Simulation summary

[DFT-PBE] Nb2AlC MAX phase (P63/mmc), +2% biaxial strain in the (11-20) plane, other dimensions held: electronic density of states near the Fermi level (within about 0.2 eV) = 0.417 states/eV per atom